zinc-blende ZnSe in F-43m, B on Se's site, charge -1, 2 unpaired electrons, no free-carrier scattering, 1e20 defects/cm³; r2SCAN + T-matrix and Boltzmann transport (remark: this method missed its lab check on dopants that give free carriers; the defect's scattering is probably a little low; leaves out scattering by the defect's spin or reorientation); relative decrease in lattice thermal conductivity κL at room temperature: 22 %; excess thermal resistivity at room temperature: 16 m K/kW
diamond-cubic Ge, substitutional Sr, q = -2, Sr relaxed off-site to a vacancy–interstitial-like geometry, no electron–phonon scattering, defect density 1e20 cm⁻³; r2SCAN + T-matrix and Boltzmann transport (remark: this method missed its lab check on dopants that give free carriers; rough, as an atom is too loosely held to be harmonic); relative decrease in lattice thermal conductivity κL at room temperature: 65 %; excess thermal resistivity at room temperature: 31 m K/kW
baddeleyite (ZrO₂), Zn substitutional on Zr, charge state -2, free-carrier scattering neglected, defect concentration 1 × 10²⁰ cm⁻³, directionally averaged; HSE06 (partly with r2SCAN force constants) + T-matrix and Boltzmann transport (remark: the same calculation in r2SCAN missed its lab check on dopants that give free carriers; the defect's scattering is probably a little low; the host's anharmonic force constants fit less well than usual); relative decrease in lattice thermal conductivity κL at room temperature: 19 %
AlSb in F-43m, interstitial Si, charge +2, no free-carrier scattering, 1e20 defects/cm³; r2SCAN + T-matrix and Boltzmann transport (remark: this method missed its lab check on dopants that give free carriers; the defect's scattering is probably a little low); relative decrease in lattice thermal conductivity κL at room temperature: 58 %; excess thermal resistivity at room temperature: 22 m K/kW
zinc-blende InP in F4̄3m, No. 216, C interstitial, charge q = 0, 2S = 2, n_def = 1×10²⁰ cm⁻³; r2SCAN + T-matrix and Boltzmann transport (remark: this method missed its lab check; leaves out scattering by the defect's spin or reorientation; rough, as an atom is too loosely held to be harmonic); relative decrease in lattice thermal conductivity κL at room temperature: 64 %; excess thermal resistivity at room temperature: 28 m K/kW
beta-SiC, In substitutional on C, 1 × 10^20 defects per cm^3, each with charge +1 and 2 unpaired electrons, no phonon scattering by free carriers; HSE06 (partly with r2SCAN force constants) + T-matrix and Boltzmann transport (remark: the same calculation in r2SCAN missed its lab check on dopants that give free carriers; the defect's scattering is probably a little low; leaves out scattering by the defect's spin or reorientation; may not be converged in the phonon mesh; rough, as its electronic state depends on the k-points); relative decrease in lattice thermal conductivity κL at room temperature: 74 %; excess thermal resistivity at room temperature: 5.3 m K/kW
monoclinic Ga₂O₃, Pd substitutional on Ga, octahedrally coordinated Ga site, q = +1, defect density 1e20 cm⁻³, without phonon-carrier scattering, orientation-averaged; HSE06 (partly with r2SCAN force constants) + T-matrix and Boltzmann transport (remark: the same calculation in r2SCAN missed its lab check on dopants that give free carriers; the defect's scattering is probably a little low; probably a little high, from the phonon mesh); relative decrease in lattice thermal conductivity κL at room temperature: 4.8 %; excess thermal resistivity at room temperature: 3.1 m K/kW